At the BEEF-vdW level, Zn2CdS3 (#9) (at 8 GPa) shows an average volume per atom of 20.1 Å^3/atom.
At the PBEsol level, ZnRh2Mg (#225) (on the lattice of MgRh2Si) shows a density of states within about 0.2 eV of the Fermi energy of 0.720 states/eV per atom, an avg. Fermi velocity vF of 5.060 10⁵ m/s, a direction-averaged Drude plasma frequency of 6.981 eV and a bulk resistivity × MFP, directional mean of 7.226 10⁻¹⁶ Ω m².
According to r2SCAN, Hg2LiBSe4 (#82) (+3% biaxial strain in the (001) plane, other dimensions held) (remark: without LO-TO splitting) has a highest phonon wavenumber at q = 0 (without LO–TO splitting) of 521 1/cm.
At the PBEsol level, CoIrGe2 (Pmc21) (on the lattice of RuIrGe2) shows a total magnetic moment per atom of 0.10 Bohr magnetons per atom.
According to LDA, Sc2SeS (#166) has a bulk modulus of 108 GPa.
At the PBEsol level, Al4PtRh3 (#47) (at 6 GPa) shows a min. optical phonon freq. at Γ (imag. as negative) of 102.3 1/cm.
At the r2SCAN level, Sn5S2Te3 (#8) shows a mean first-shell distance at the Sn site of 3.088 Å.
According to HSE06, SnCuPdHf (#216) has an average volume per atom of 17.1 Å^3/atom.
At the PBEsol level, Zn4S2SeTe (P4mm) shows an average volume per atom of 19.4 Å^3/atom.
According to HSE06, Al4PAs2Sb (#82) has a calculated min. direct gap of 1.751 eV.
According to r2SCAN, In2Al5As4Bi3 (#160) has a calculated band gap of 0.00 eV.
At the PBEsol level, Li2Ta3 (#139) shows a formation energy of 0.36 eV/atom.